Simulation summary

* rhombohedral CNNbTa (R3m): DFT-r2SCAN (remark: doubtful: it includes the strain energy of another functional's geometry) ΔEf -0.96 eV/atom
* GeBiSbS4 (I-4m2): RPBE ΔEf -0.14 eV/atom
* tetragonal MgO6Sn3Zn2 (P4mm): vdW-DF-cx (remark: doubtful: it includes the strain energy of another functional's geometry) ΔEf -1.55 eV/atom
* trigonal Cd3HgS4 (P3m1): DFT-PBEsol ΔEf -0.51 eV/atom
* tetragonal ClGd2I2N (P-4m2): DFT-PBEsol ΔEf -1.24 eV/atom
* NbMo2N3 (P63/mmc): PET-MAD-S 1.6 (machine-learned potential) ΔEf -0.73 eV/atom
* rhombohedral Mo2N (R-3m): DFT (LDA) (remark: doubtful: it includes the strain energy of another functional's geometry) ΔEf -0.53 eV/atom [lab value: Mo2N (phase not stated): formation enthalpy -19.5 kcal/mol (298.15 K, combustion calorimetry)]
* HfFe2 (Fd-3m): DFT-PBE (remark: doubtful: it includes the strain energy of another functional's geometry) ΔEf -0.33 eV/atom
* orthorhombic CoPtSi2 (Pmn21): DFT-PBE ΔEf -0.61 eV/atom
* rhombohedral GaO3Sc (R3c): AM05 ΔEf -2.72 eV/atom
* orthorhombic Ga2PSb (Ima2): PET-MAD-S 1.6 (machine-learned potential) ΔEf -0.30 eV/atom
* Ta2Nb3N5 (C2/m): AM05 ΔEf -1.26 eV/atom
* orthorhombic HfO6Si2 (C222): DFT-PBE ΔEf -2.86 eV/atom
* trigonal Co8Nb2TaTi (P3m1): DFT-PBEsol ΔEf -0.25 eV/atom
* monoclinic Ge3Sn5 (Cm): rSCAN (remark: doubtful: it includes the strain energy of another functional's geometry) ΔEf 0.06 eV/atom
* monoclinic La2MnO6V (P21/c): PBE+U ΔEf -3.16 eV/atom